DFT results

[rev-vdW-DF2//PBE0-D3(BJ)] the gas-phase reaction SiH3N(C(CH3)(NCH3))(CH3) → CH3NC(CH3)NCH2 + SiH4 (remark: not checked against measurements): reaction enthalpy at 298 K = 161.7 kJ/mol
[r²SCAN+rVV10//rev-vdW-DF2] C2 on Al/Sc-terminated Al3Sc(111) (remark: the same calculation in rev-vdW-DF2 missed its lab check; the surface itself rearranges): formation energy referenced to gas-phase CH4 and H2 = 3.46 eV
[optB88-vdW//rev-vdW-DF2] reaction TiI4(g) + 10/3 SiH3CH3(g) → TiSi2(s) + 4/3 SiI3CH3(g) + 4 H2(g) + 2 CH4(g) (remark: this method missed its lab check, putting depositions too far uphill): ΔEel for the reaction = -0.43 eV, ΔG_rxn (200 °C, each gas at 1 bar) = -1.72 eV, ΔG_rxn (300 °C, each gas at 1 bar) = -1.98 eV, ΔG_rxn (400 °C, each gas at 1 bar) = -2.25 eV
[ωB97M-V//ωB97X-D3(BJ)] gas-phase dissociative electron attachment e⁻ + AlH2(NHMe) → AlH2⁻ + NHMe (remark: not checked against measurements): thermodynamic threshold (T = 0 K) = 3.28 eV
[r²SCAN-D4/SMD//B3LYP-D4] silicon–chlorine bond hydrolysis in SiH3-Cl by liquid water, associative reaction in pure water with 3 more waters included explicitly (remark: this method missed its lab check; the change with temperature is unreliable): per-bond log10 TST rate (rate in s⁻¹) in water alone at T = 80 °C = 9.0, per-bond log10 TST rate (rate in s⁻¹) in water alone at T = 160 °C = 8.7
[r2SCAN] 3C-SiC (F-43m) with Al on 3.12% of the Si sites (1.5×10²¹ cm⁻³), periodic array of neutral dopants, at the undoped r2SCAN lattice (remark: not checked against measurements): Δ(EV − EF) due to SOC for the undoped host with rigid bands at the same hole concentration p = 0.005 eV
[PBEsol] vacancy-compensated Yb-doped Pca2₁ HfO2, Yb on 12.5% of cation sites and vacancies on 3.12% of O sites, fully relaxed, one Hf28Yb4O62 special quasirandom structure (SQS), single-domain, x_1 along the long axis and x_3 along P, with P referenced to fluorite (remark: not checked against measurements): stiffness tensor element c11 = 336 GPa, stiffness tensor element c22 = 375 GPa, stiffness tensor element c33 = 379 GPa, stiffness tensor element c23 = 131 GPa, stiffness tensor element c13 = 114 GPa, stiffness tensor element c12 = 145 GPa
[r²SCAN + Boltzmann transport with electron-phonon scattering] orthorhombic gallium in Cmcm, a < c < b (remark: the lattice has imaginary phonons at 295 K in one or more functionals): ρph along the a axis at 295 K = 12.0 μΩ cm, ρph along the b axis at 295 K = 10.1 μΩ cm, phonon-limited electrical resistivity along c at 295 K = 7.83 μΩ cm, 295 K lattice-scattering resistivity ρph (harmonic mean over the three principal axes) = 9.68 μΩ cm, λ_mfp at 295 K, from ρλ/ρe-ph = 7.42 nm
[HSE06] Fe-for-Pt substitution in a freestanding 1T-phase PtSe2 monolayer: highest thermodynamically stable charge state = 0.00 e, q_min (stable charge states) = -1 e
[LAK on r²SCAN geometries] amorphous mixed oxide of indium, gallium and zinc in the atomic proportions 1:1:4, O atom (bonded to 3 Zn; 1.90 Å from the defect) at interstitial H (charge +1; as a hydroxyl; nearest metals Zn at 2.3 Å, Zn at 2.4 Å, Zn at 2.4 Å, Zn at 2.6 Å and Zn at 2.7 Å) (remark: such values missed their lab check; a learned potential made the glass; includes a lasting rearrangement of the glass): ¹⁷O QCC (C_Q) = 2.82 MHz
[transition-state theory on optB88-vdW//r²SCAN+rVV10] pristine Mo(110), reaction Mo(NtBu)2(NMe2)2 → Mo(NtBu)2(NMe2)* + NMe2* (Mo(NtBu)2(NMe2)2 = bis(tert-butylimido)bis(dimethylamido)molybdenum) at a full inhibitor layer of 3-hexyne (bound by hexyne → C6H9* + ½ H2; 3.3 per nm²), less one molecule per cell,, 1.54 nm² periodic slab, gas held at 10 Pa (remark: not checked against measurements; a product has no bond to the surface, and might desorb; from a constrained structure, not a true saddle; with estimated vibrations): log10 of the reverse rate constant in s⁻¹ at 250 °C = -10.1
[HSE06 on r²SCAN geometries] amorphous In-Ga oxide (In:Ga = 1:5), O atom (neighbours Ga at 1.89 Å (which has 3 O), Ga at 1.91 Å (5 O), In at 2.04 Å (6 O); 3.63 Å from the defect) at an O vacancy holding one H (charge 0; as H on metal; the missing O was bonded to 3 Ga; nearest metals Ga at 1.9 Å, Ga at 1.9 Å, Ga at 2.0 Å, Ga at 3.1 Å and Ga at 3.6 Å) (remark: a learned potential made the glass; this form is never the stable one in HSE06): s contribution to the local spin moment in the PAW sphere = 0.008 electrons, l = 1 projected spin population in the atom's PAW augmentation sphere = 0.049 electrons